When rhombohedral In5Sb4Bi (space group R3m, no. 160) (+2.4% (0001) biaxial strain, out-of-plane dimension fixed) is calculated with PBE+D3(BJ), the strain energy per atom is 12.25 meV/atom and the half-trace of the in-plane stress tensor (compression negative) is 2.075 GPa.